DFT results

Within r2SCAN+rVV10, YNaKCl$_{5}$ (space group C2/c) is found to have a mean Bader basin volume V$_{Bader}$ of K of 23.2 Å3, a mean Bader basin volume V$_{Bader}$ of Na of 10.1 Å3, a mean Bader basin volume V$_{Bader}$ of Y of 13.9 Å3 and a mean Bader basin volume V$_{Bader}$ of Cl of 36.8 Å3.
Rh4Si5 (space group P21/m) was studied in r2SCAN, where its mean Bader basin volume V$_{Bader}$ of Rh equals 17.6 Å3 and its mean Bader basin volume V$_{Bader}$ of Si equals 11.4 Å3.
Within r2SCAN, RuPdF$_{6}$ (space group P$\bar{3}$1c) is found to have a mean Bader basin volume V$_{Bader}$ of Pd of 14.8 Å3, a mean Bader basin volume V$_{Bader}$ of Ru of 10.4 Å3 and a mean Bader basin volume V$_{Bader}$ of F of 13.1 Å3.
NbBa$_{2}$OS$_{3}$ (space group Immm) was studied in r2SCAN, where its mean Bader basin volume V$_{Bader}$ of Ba equals 25.4 Å3, its mean Bader basin volume V$_{Bader}$ of Nb equals 12.1 Å3, its mean Bader basin volume V$_{Bader}$ of O equals 14.4 Å3 and its mean Bader basin volume V$_{Bader}$ of S equals 28.6 Å3.
C2H8CaO6P2 (space group C2/c) was studied in r2SCAN+rVV10, where its mean Bader basin volume V$_{Bader}$ of Ca equals 12.0 Å3, its mean Bader basin volume V$_{Bader}$ of H equals 5.3 Å3, its mean Bader basin volume V$_{Bader}$ of C equals 12.6 Å3, its mean Bader basin volume V$_{Bader}$ of P equals 3.4 Å3 and its mean Bader basin volume V$_{Bader}$ of O equals 16.7 Å3.
ZnFe$_{5}$Sc$_{2}$B$_{2}$ (space group P4/mbm) was studied in r2SCAN, where its mean Bader basin volume V$_{Bader}$ of Sc equals 9.8 Å3, its mean Bader basin volume V$_{Bader}$ of Fe equals 13.0 Å3, its mean Bader basin volume V$_{Bader}$ of Zn equals 14.6 Å3 and its mean Bader basin volume V$_{Bader}$ of B equals 10.0 Å3.
Within r2SCAN+rVV10, PtY$_{8}$Te$_{4}$S$_{3}$ (space group R$\bar{3}$m) is found to have a mean Bader basin volume V$_{Bader}$ of Y of 16.2 Å3, a mean Bader basin volume V$_{Bader}$ of Pt of 36.2 Å3, a mean Bader basin volume V$_{Bader}$ of Te of 39.2 Å3 and a mean Bader basin volume V$_{Bader}$ of S of 28.5 Å3.
Within r2SCAN, AgPt$_{3}$Y$_{4}$ (space group Pm) is found to have a mean Bader basin volume V$_{Bader}$ of Y of 15.7 Å3, a mean Bader basin volume V$_{Bader}$ of Pt of 30.4 Å3 and a mean Bader basin volume V$_{Bader}$ of Ag of 26.7 Å3.
Mg2MnPd5 (space group Pbam) was studied in r2SCAN, where its mean Bader basin volume V$_{Bader}$ of Mg equals 5.4 Å3, its mean Bader basin volume V$_{Bader}$ of Mn equals 11.5 Å3 and its mean Bader basin volume V$_{Bader}$ of Pd equals 19.9 Å3.
Ni$_{3}$MgLa$_{3}$ (space group Cmcm) was studied in r2SCAN, where its mean Bader basin volume V$_{Bader}$ of La equals 24.9 Å3, its mean Bader basin volume V$_{Bader}$ of Mg equals 9.5 Å3 and its mean Bader basin volume V$_{Bader}$ of Ni equals 23.9 Å3.
AuAgSr$_{4}$N (space group Cmcm) was studied in r2SCAN, where its mean Bader basin volume V$_{Bader}$ of Sr equals 22.0 Å3, its mean Bader basin volume V$_{Bader}$ of Ag equals 51.0 Å3, its mean Bader basin volume V$_{Bader}$ of Au equals 51.0 Å3 and its mean Bader basin volume V$_{Bader}$ of N equals 20.5 Å3.
Co$_{3}$Fe$_{3}$Si$_{2}$ (space group R3m) was studied in r2SCAN, where its mean Bader basin volume V$_{Bader}$ of Fe equals 10.1 Å3, its mean Bader basin volume V$_{Bader}$ of Co equals 11.0 Å3 and its mean Bader basin volume V$_{Bader}$ of Si equals 11.7 Å3.